Computed values

InGaZnO4 (R3m) with [Se_O] = 7.7×10²⁰ cm⁻³ (1.56% of all O sites), Ga and Zn in separate layers, periodic neutral dopants, site beside 1 Ga and 3 Zn, undoped r2SCAN lattice, site symmetry 3m, no SOC by LAK on r2SCAN geometries (remark: not checked against measurements; another form is close in energy, and other methods may prefer it; the valence band edge is ill-defined) -> doping-induced shift of the lowest sublevel of the split valence band edge -0.143 eV, VBM spectral weight (lowest split component) 62 %, doping shift ΔE_v of the second-lowest-energy component of the split VB edge 0.415 eV, spectral weight of the second-lowest sublevel of the split valence band edge 27 %
Zn2SnO4 (P4122) with 6.25% of the O sites occupied by Cl (3.1×10²¹ cm⁻³), periodic array of neutral dopants, site beside 3 Zn and 1 Sn, at the undoped r2SCAN lattice, no spin-orbit coupling by LAK on r2SCAN geometries (remark: not checked against measurements) -> doping-induced shift of the lowest sublevel of the split valence band edge -0.241 eV, VBM spectral weight (lowest split component) 11 %, doping shift ΔE_v of the second-lowest-energy component of the split VB edge -0.165 eV, spectral weight of the second-lowest sublevel of the split valence band edge 10 %, doping-induced shift of the third-lowest split valence band edge level -0.111 eV, spectral weight of the third-lowest VBM-derived level 27 %
Zn2SnO4 (P4122) with In on 12.5% of the Zn sites (3.1×10²¹ cm⁻³), periodic array of neutral dopants, site beside 4 O, at the undoped r2SCAN lattice, site symmetry 2, no spin-orbit coupling by HSE06 on r2SCAN geometries (remark: not checked against measurements; another form is close in energy, and other methods may prefer it) -> doping-induced shift of the lowest sublevel of the split valence band edge -0.236 eV, VBM spectral weight (lowest split component) 37 %, doping shift ΔE_v of the second-lowest-energy component of the split VB edge -0.008 eV, spectral weight of the second-lowest sublevel of the split valence band edge 55 %
cubic SrTiO3 (Pm-3m) with Si on 6.25% of the Ti sites (1.0×10²¹ cm⁻³), periodic array of neutral dopants, at the undoped r2SCAN lattice, no spin-orbit coupling by LAK on r2SCAN geometries (remark: not checked against measurements) -> doping-induced shift of the lowest sublevel of the split valence band edge -0.041 eV, VBM spectral weight (lowest split component) 14 %, doping shift ΔE_v of the second-lowest-energy component of the split VB edge 0.080 eV, spectral weight of the second-lowest sublevel of the split valence band edge 84 %
Si (Fd-3m) with Be on 0.781% of the Si sites (3.9×10²⁰ cm⁻³), periodic array of neutral dopants, at the undoped r2SCAN lattice, no spin-orbit coupling by HSE06 on r2SCAN geometries (remark: not checked against measurements) -> doping-induced shift of the lowest sublevel of the split valence band edge -0.390 eV, VBM spectral weight (lowest split component) 14 %, doping shift ΔE_v of the second-lowest-energy component of the split VB edge 0.179 eV, spectral weight of the second-lowest sublevel of the split valence band edge 85 %
H-doped cubic SrTiO3 (Pm-3m) with 4.17% of the O sites substituted (2.1×10²¹ cm⁻³), neutral dopants in a periodic supercell, undoped r2SCAN lattice parameters, without SOC by r²SCAN (remark: not checked against measurements) -> doping-induced shift of the lowest sublevel of the split valence band edge -0.573 eV, VBM spectral weight (lowest split component) 8 %, doping shift ΔE_v of the second-lowest-energy component of the split VB edge -0.359 eV, spectral weight of the second-lowest sublevel of the split valence band edge 8 %, doping-induced shift of the third-lowest split valence band edge level -0.073 eV, spectral weight of the third-lowest VBM-derived level 38 %
2H-MoTe2 (P63/mmc) with Br on 1% of the Te sites (2.6×10²⁰ cm⁻³), bulk layered crystal, periodic array of neutral dopants, at the undoped r2SCAN+rVV10 lattice, site symmetry m, no spin-orbit coupling by TASK on r2SCAN+rVV10 geometries (remark: not checked against measurements; another form is close in energy, and other methods may prefer it) -> change in energy with doping of the lowest level split from the top of the valence band, for minority spin -0.096 eV, minority-spin spectral weight of the lowest level of the split valence band edge 15 %, ΔE on doping, 2nd-lowest split VBM level (minority spin) 0.015 eV, spectral weight of the second-lowest-energy component of the split valence band maximum in the minority-spin channel 84 %
Zn2SnO4 (P4122) with 6.25% of the Zn sites occupied by Si (1.5×10²¹ cm⁻³), r2SCAN cell dimensions of the dopant-free crystal, periodic neutral dopants on 4-coordinate sites with O ligands, local point group 2, spin-orbit effects excluded by HSE06 on r2SCAN geometries (remark: not checked against measurements; another form is close in energy, and other methods may prefer it) -> doping-induced shift of the lowest sublevel of the split valence band edge -0.498 eV, VBM spectral weight (lowest split component) 9 %, doping shift ΔE_v of the second-lowest-energy component of the split VB edge 0.028 eV, spectral weight of the second-lowest sublevel of the split valence band edge 66 %
GaN (P63mc) with P on 6.25% of the N sites (2.7×10²¹ cm⁻³), periodic array of neutral dopants, at the undoped r2SCAN lattice, no spin-orbit coupling by HSE06 on r2SCAN geometries (remark: not checked against measurements; the valence band edge is ill-defined) -> doping-induced shift of the lowest sublevel of the split valence band edge -0.256 eV, VBM spectral weight (lowest split component) 56 %, doping shift ΔE_v of the second-lowest-energy component of the split VB edge 0.896 eV, spectral weight of the second-lowest sublevel of the split valence band edge 37 %
AlN (P63mc) with C on 6.25% of the Al sites (3.0×10²¹ cm⁻³), periodic array of neutral dopants, at the undoped r2SCAN lattice, site symmetry m, no spin-orbit coupling by TASK on r2SCAN geometries (remark: not checked against measurements) -> energy shift on doping of the lowest component of the split valence band maximum in the majority-spin channel -0.060 eV, spectral weight of the lowest level of the split valence band edge (majority spin) 65 %, doping-induced shift of the second-lowest level of the split valence band edge (majority spin) 0.553 eV, majority-spin spectral weight of the second-lowest VBM sublevel 16 %
ZnSe (F-43m) with P on 3.12% of the Se sites (6.9×10²⁰ cm⁻³), periodic array of neutral dopants, at the undoped r2SCAN lattice, no spin-orbit coupling by r²SCAN (remark: not checked against measurements) -> doping-induced shift of the lowest sublevel of the split valence band edge -0.473 eV, VBM spectral weight (lowest split component) 9 %, doping shift ΔE_v of the second-lowest-energy component of the split VB edge 0.126 eV, spectral weight of the second-lowest sublevel of the split valence band edge 90 %
cubic SrTiO3 (Pm-3m) with Ta on 12.5% of the Ti sites (2.1×10²¹ cm⁻³), periodic array of neutral dopants, at the undoped r2SCAN lattice, no spin-orbit coupling by HSE06 on r2SCAN geometries (remark: not checked against measurements; forms that distort the whole host were lower) -> energy shift on doping of the lowest component of the split valence band maximum in the majority-spin channel -0.323 eV, spectral weight of the lowest level of the split valence band edge (majority spin) 27 %, doping-induced shift of the second-lowest level of the split valence band edge (majority spin) -0.129 eV, majority-spin spectral weight of the second-lowest VBM sublevel 73 %
2H-stacked MoSe2 (P63/mmc) in which phosphorus substitutes for 2.08% of the selenium atoms (impurity density 6.7×10²⁰ cm⁻³), bulk layered host at its undoped r2SCAN+rVV10 lattice constants, regularly spaced neutral dopants, without spin-orbit effects by HSE06 on r2SCAN+rVV10 geometries (remark: not checked against measurements) -> doping-induced shift of the lowest sublevel of the split valence band edge -0.502 eV, VBM spectral weight (lowest split component) 14 %, doping shift ΔE_v of the second-lowest-energy component of the split VB edge 0.197 eV, spectral weight of the second-lowest sublevel of the split valence band edge 85 %
F-43m AlP host with silicon incorporated at 1.56% of the phosphorus lattice positions (3.8×10²⁰ cm⁻³), ordered neutral dopants, r2SCAN lattice parameters of the pristine host, site symmetry -43m, spin-orbit coupling neglected by TASK on r2SCAN geometries (remark: not checked against measurements; another form is close in energy, and other methods may prefer it; its carriers are neither clearly free nor bound; the valence band edge is ill-defined) -> energy shift on doping of the lowest component of the split valence band maximum in the majority-spin channel -0.151 eV, spectral weight of the lowest level of the split valence band edge (majority spin) 44 %, doping-induced shift of the second-lowest level of the split valence band edge (majority spin) 0.191 eV, majority-spin spectral weight of the second-lowest VBM sublevel 55 %
HfS2 (P-3m1) with P on 2.08% of the S sites (6.2×10²⁰ cm⁻³), bulk layered host at its undoped r2SCAN+rVV10 lattice constants, regularly spaced neutral dopants, without spin-orbit effects by TASK on r2SCAN+rVV10 geometries (remark: not checked against measurements; the valence band edge is ill-defined) -> change in energy with doping of the lowest level split from the top of the valence band, for minority spin -0.185 eV, minority-spin spectral weight of the lowest level of the split valence band edge 30 %, ΔE on doping, 2nd-lowest split VBM level (minority spin) -0.001 eV, spectral weight of the second-lowest-energy component of the split valence band maximum in the minority-spin channel 43 %, shift on doping of the third-lowest level into which the valence band edge splits, minority spin 0.660 eV, spectral weight of the third-lowest level into which the valence band edge splits, minority spin 23 %
Ia-3 In2O3 with 4.8×10²⁰ Ti atoms/cm³ occupying 1.56% of the In positions, r2SCAN cell dimensions of the dopant-free crystal, periodic neutral dopants on 6-coordinate sites with O ligands, local point group 2, spin-orbit effects excluded by TASK on r2SCAN geometries (remark: not checked against measurements; another form is close in energy, and other methods may prefer it) -> doping-induced shift of the lowest sublevel of the split valence band edge -0.172 eV, VBM spectral weight (lowest split component) 9 %, doping shift ΔE_v of the second-lowest-energy component of the split VB edge -0.006 eV, spectral weight of the second-lowest sublevel of the split valence band edge 87 %
AlP (F-43m) with Ge on 3.12% of the P sites (7.6×10²⁰ cm⁻³), periodic array of neutral dopants, at the undoped r2SCAN lattice, site symmetry -43m, no spin-orbit coupling by r²SCAN (remark: not checked against measurements; another form is close in energy, and other methods may prefer it; its carriers are neither clearly free nor bound; the valence band edge is ill-defined) -> change in energy with doping of the lowest level split from the top of the valence band, for minority spin -0.233 eV, minority-spin spectral weight of the lowest level of the split valence band edge 49 %, ΔE on doping, 2nd-lowest split VBM level (minority spin) 0.412 eV, spectral weight of the second-lowest-energy component of the split valence band maximum in the minority-spin channel 50 %
ZnO (P63mc) with Sc on 1.39% of the Zn sites (5.9×10²⁰ cm⁻³), periodic array of neutral dopants, at the undoped r2SCAN lattice, no spin-orbit coupling by LAK on r2SCAN geometries (remark: not checked against measurements) -> doping-induced shift of the lowest sublevel of the split valence band edge -0.273 eV, VBM spectral weight (lowest split component) 11 %, doping shift ΔE_v of the second-lowest-energy component of the split VB edge 0.012 eV, spectral weight of the second-lowest sublevel of the split valence band edge 84 %
InAlP2:C (P-4m2, [C] = 6.8×10²⁰ cm⁻³, 6.25% of Al sites), chemically ordered alloy, neutral supercell dopants, host r2SCAN lattice constants, m site symmetry, SOC neglected by r²SCAN (remark: not checked against measurements; another form is close in energy, and other methods may prefer it) -> energy shift on doping of the lowest component of the split valence band maximum in the majority-spin channel 0.008 eV, spectral weight of the lowest level of the split valence band edge (majority spin) 47 %, doping-induced shift of the second-lowest level of the split valence band edge (majority spin) 0.081 eV, majority-spin spectral weight of the second-lowest VBM sublevel 30 %, ΔE of the third-lowest VBM-derived level on doping, majority spin 0.478 eV, spectral weight of the third-lowest level into which the valence band edge splits, majority spin 10 %
2H-WSe2 (P63/mmc) with Os on 4.17% of the W sites (6.7×10²⁰ cm⁻³), bulk layered crystal, periodic array of neutral dopants, at the undoped r2SCAN+rVV10 lattice, site symmetry mm2, no spin-orbit coupling by TASK on r2SCAN+rVV10 geometries (remark: not checked against measurements) -> doping-induced shift of the lowest sublevel of the split valence band edge -0.088 eV, VBM spectral weight (lowest split component) 87 %, doping shift ΔE_v of the second-lowest-energy component of the split VB edge 0.351 eV, spectral weight of the second-lowest sublevel of the split valence band edge 9 %
cubic SiC (3C, F-43m) doped with 7.6×10²⁰ cm⁻³ O (1.56% of the Si sites), periodically arranged neutral dopants, cell fixed to the undoped r2SCAN one, site point group mm2, spin-orbit interaction omitted by TASK on r2SCAN geometries (remark: not checked against measurements) -> change in energy with doping of the lowest level split from the top of the valence band, for minority spin -0.030 eV, minority-spin spectral weight of the lowest level of the split valence band edge 32 %, ΔE on doping, 2nd-lowest split VBM level (minority spin) 0.029 eV, spectral weight of the second-lowest-energy component of the split valence band maximum in the minority-spin channel 31 %, shift on doping of the third-lowest level into which the valence band edge splits, minority spin 0.145 eV, spectral weight of the third-lowest level into which the valence band edge splits, minority spin 25 %
Ge-doped cubic BN (F-43m) with 1.56% of the N sites substituted (1.3×10²¹ cm⁻³), ordered neutral dopants, r2SCAN lattice parameters of the pristine host, site symmetry 3m, spin-orbit coupling neglected by LAK on r2SCAN geometries (remark: not checked against measurements; another form is close in energy, and other methods may prefer it) -> energy shift on doping of the lowest component of the split valence band maximum in the majority-spin channel -0.188 eV, spectral weight of the lowest level of the split valence band edge (majority spin) 84 %, doping-induced shift of the second-lowest level of the split valence band edge (majority spin) 1.812 eV, majority-spin spectral weight of the second-lowest VBM sublevel 8 %
Si (Fd-3m) with Mg on 1.56% of the Si sites (7.7×10²⁰ cm⁻³), periodic array of neutral dopants, at the undoped r2SCAN lattice, no spin-orbit coupling by TASK on r2SCAN geometries (remark: not checked against measurements; its carriers are neither clearly free nor bound; the valence band edge is ill-defined) -> change in energy with doping of the lowest level split from the top of the valence band, for minority spin -0.432 eV, minority-spin spectral weight of the lowest level of the split valence band edge 42 %, ΔE on doping, 2nd-lowest split VBM level (minority spin) 0.504 eV, spectral weight of the second-lowest-energy component of the split valence band maximum in the minority-spin channel 55 %